| Crystal | Space group | Theory | Remark | Result |
|---|---|---|---|---|
| Ni14GaP | P4/mmm | r2SCAN | - | states at the Fermi level 1.19 per eV per atom |
| trigonal cesium nitrate | - | r2SCAN | - | r2SCAN gap without the coupling 3.99 eV |
| Cu3CdTi4O12 | Im-3 | r2SCAN | - | elastic constant (C11) 410 GPa; elastic constant (C12) 143 GPa; elastic constant (C44) 98.8 GPa |
| InMg2 | No. 71 | r2SCAN | metallic, and in good metals electrons carry most of the heat | electronic thermal conductivity by Wiedemann Franz at 300 K (PBEsol) 130 W/(m K); bulk over shear modulus 2.39; longitudinal sound speed 4.21 km/s; transverse sound speed 2.18 km/s; mean sound speed 2.44 km/s; Debye temperature 257 K; minimum lattice thermal conductivity 0.60 W/(m K) |